Formula; Symmetry; Case; Functional; Remark; Result
Ti4O5; I4/m; tantalum at the titanium position, Ta doping level: 25%; AM05; -; density of states within about 0.4 eV of the Fermi energy 0.430 states/eV per atom
Ni2V4P3; Amm2; (010) slab, 5.2 Å thick; MS0; doubtful; "density of states within about 0.2 eV of the Fermi energy 0.554 states/eV per atom; spin polarization P close to the Fermi level -15.77 %; maximum site-projected spin moment 1.711 μ_B"
Ga2Cr2SeS5; Cm; -; r2SCAN+rVV10; -; "hole effective mass (harmonic mean over directions) 1.688 m_0; maximum site-projected spin moment 3.069 μ_B; enthalpy of mixing ΔH_mix from the Cmc21 end members CrGaSe3 and CrGaS3 4.947 meV per atom"
NaLiTe; Pnma; (100) surface, 11.4 Å film; DFT (PBEsol); -; surface energy 0.59 J/m^2
A15 Mo3Pt; Pm-3n; Fe substituting for Pt, 1 in 8; DFT (PBEsol); -; "density of states within about 0.4 eV of the Fermi energy 0.972 states/eV per atom; spin polarization P close to the Fermi level -2.22 %; total magnetic moment per cell 2.837 μ_B; maximum site-projected spin moment 2.221 μ_B"
SnNiCoSb; Pmma; -; SevenNet-0 (machine-learned potential); -; ΘD (elastic) 266.3 K
IrLaCa2; Pnma; (100) slab, 3.8 Å thick; r2SCAN meta-GGA; -; surface energy 0.66 J/m^2
Ga3ZnLa; I4mm; neutral lanthanum antisite on the zinc site, periodic cell with 25 atoms; DFT (PBEsol); -; density of states within about 0.4 eV of the Fermi energy 0.365 states/eV per atom
AuSrAs; I4_1md; (110) slab, 6.2 Å thick; HSE03; -; calculated band gap Eg 0.81 eV
BaZnP; C2/m; (110) surface, 11.7 Å film; HSEsol+SOC; -; calculated direct gap Eg,dir 0.894 eV
CuPt2Co; -; film with its surfaces parallel to the (110) planes, approximately 8 Å thick, with Rh on the outermost Co sites; HSE06 hybrid DFT; -; "density of states within about 0.2 eV of the Fermi energy 0.403 states/eV per atom; spin polarization P close to the Fermi level -12.63 %; maximum site-projected spin moment 2.439 μ_B"
V2Mn3CoSi2; R3m; neutral V-on-Co antisite, 32-atom cell, from the pure elements; DFT (PBEsol); -; defect formation energy 0.83 eV
InCsBr3; Fm-3m; (110) slab, 12.1 Å thick; r2SCAN meta-GGA; -; electron affinity (EA) 4.53 eV
CaCu4Zn4; I4/m; -; DFT (PBEsol); -; mean atomic volume 15.9 Å3/atom
AgNi2Sc; P4/mmm; -; v2-sregTM; -; density of states within about 0.4 eV of the Fermi energy 0.449 states/eV per atom
BiU; Fm-3m; -; PBEsol+SOC; -; net magnetic moment μ 1.14 μ_B/atom